{"compound": "θ-Al₂O₃", "system": "H-for-O substitution (site 1 of 3), 2.78% H", "method": "MS1", "cell spin magnetic moment [μ_B]": 1, "maximum site-projected spin moment [μ_B]": 0.189}
{"compound": "Sr3Au2Ge2", "system": "(001) film, about 14 Å thick (on the ordered crystal's own axes)", "method": "rev-vdW-DF2", "electron work function [eV]": 3.2}
{"compound": "(010) Ti₆MoCo₅ surface", "space_group": "Cmmm, No. 65", "system": "18.8 Å film", "method": "r2SCAN+rVV10", "surface formation energy [J/m2]": 2.4}
{"compound": "(100) Gd₂Te₃ surface", "space_group": "Pnma, No. 62", "system": "11.9 Å film", "method": "TASK", "net magnetic moment μ [μB per atom]": 2.8}
{"compound": "Pd₃Ni₇", "space_group": "P6̄m2, No. 187", "system": "Zn-for-Ni substitution (site 4 of 4), 14.3% Zn", "method": "PBEsol+DMFT", "largest persistent d-electron local moment in the paramagnet [μ_B]": 0.541, "instantaneous d-shell moment (maximum over sites) [μ_B]": 1.061}
{"compound": "Nb₄InC₂Se", "space_group": "P6̄m2, No. 187", "method": "DFT-r2SCAN", "near-Fermi-level density of states (DOS, window half-width ≈ 0.4 eV) [states/eV per atom]": 0.428}
{"compound": "Bi2STeI2", "system": "neutral S-on-Te antisite in a sheet, 36-atom cell", "method": "DFT-r2SCAN", "remark": "doubtful", "ionisation energy [eV]": 6.4}
{"compound": "Y5NiPb3", "space_group": "P63/mcm", "system": "neutral Ni vacancy, 36-atom cell", "method": "DFT-r2SCAN", "mean radial shift ⟨Δr⟩ of the defect's first neighbours (negative if inward) [Å]": -0.022, "maximum host-atom displacement Δr_max [Å]": 0.089}
{"compound": "Cd₂HgZn₅S₈", "space_group": "Cm, No. 8", "method": "DFT-r2SCAN", "ΔH_f [eV atom⁻¹]": -0.8}
{"compound": "GaBAsSb", "space_group": "Pmm2, No. 25", "system": "neutral vacant As site, 32-atom cell", "method": "DFT-HSE06", "remark": "doubtful: a label or description may not fit the structure that was computed", "near-Fermi-level density of states (DOS, window half-width ≈ 0.4 eV) [states/eV per atom]": 0.100}
{"compound": "(001) RuSeTe surface", "space_group": "P2₁3, No. 198", "system": "6.2 Å film", "method": "DFT-PBEsol", "surface formation energy [J/m2]": 1.1}
{"compound": "(100) Al₆P₅Sb surface", "space_group": "C2, No. 5", "system": "11.8 Å film", "method": "DFT-PBEsol", "ionisation energy [eV]": 5.3}
{"compound": "NaAlP₂S₆", "space_group": "Fdd2, No. 43", "system": "neutral native Na interstitial, 40-atom cell, from the pure elements", "method": "DFT-r2SCAN", "defect formation energy [eV]": -0.3}
{"compound": "(112̄0) Sr₂NiCuP₂ surface", "space_group": "P6̄m2, No. 187", "system": "4.0 Å film", "method": "AM05", "near-Fermi-level density of states (DOS, window half-width ≈ 0.2 eV) [states/eV per atom]": 0.642}
{"compound": "(010) Sc₃Cu surface", "space_group": "Immm, No. 71", "system": "9.5 Å film", "method": "DFT-r2SCAN", "electron work function [eV]": 3.4}
{"compound": "Ba₂SnTe₃", "space_group": "P1̄, No. 2", "system": "I-for-Te substitution (5-fold site), 1 in 18", "method": "DFT-r2SCAN", "remark": "doubtful", "substitution energy E_sub [eV]": 0.3}
{"compound": "(101̄0) Cs₂SrMnBr₆ surface", "space_group": "P3̄m1, No. 164", "system": "6.7 Å film", "method": "DFT-HSE06", "EA [eV]": 1.5}
{"compound": "TiAl₂", "space_group": "I4/mmm, No. 139", "method": "DFT-r2SCAN", "cell length a [Å]": 2.934, "length of lattice vector c [Å]": 11.09}
{"compound": "Fe₄Pd₄Ni₅", "system": "slab cut parallel to the (100) plane, about 9 Å thick (on the ordered crystal's own axes), with Co for the outermost Fe", "method": "DFT-PBEsol", "⟨d_NN⟩ [Å]": 2.430, "vertical distance between the top and bottom atoms [Å]": 8.335, "minimum distance d_min from a substitution site to any atom in the rest of the slab [Å]": 2.316}
{"compound": "Hg₃Zn₂Te₅", "space_group": "C2, No. 5", "method": "DFT-r2SCAN", "electron effective mass m* [m0]": 0.03}
{"compound": "YScSe₂", "space_group": "P3̄m1, No. 164", "system": "neutral Sc-on-Se antisite defect, 36-atom cell", "method": "r2SCAN+SOC", "near-Fermi-level density of states (DOS, window half-width ≈ 0.4 eV) [states/eV per atom]": 0.681}
{"compound": "CoIn₆", "space_group": "P4/mmm, No. 123", "method": "r2SCAN+SOC", "near-Fermi-level density of states (DOS, window half-width ≈ 0.4 eV) [states/eV per atom]": 0.573}
{"compound": "MgZn₂Cd₃S₂Se₄", "space_group": "Cm, No. 8", "method": "PBE0", "remark": "doubtful: it includes the strain energy of another functional's geometry", "mixing energy relative to MgZn₅S₂Se₄ and MgCd₅S₂Se₄ in the Cm structure [meV per atom]": 1.788}
{"compound": "(001) Na₄InBr₅ surface", "space_group": "I4/m, No. 87", "system": "12.2 Å film", "method": "HISS+SOC", "EA [eV]": 1.5}